Simulation summary

| Formula | System | Method | Remark | Mixing energy relative to isostructural Hf2ZrS6 and ZrSn2S6 sheets [meV per atom] |
|---|---|---|---|---|
| HfZrSnS6 | atomically thin sheet | PBEsol | doubtful: the cell and its end members may not have kept one structure | 21.05 |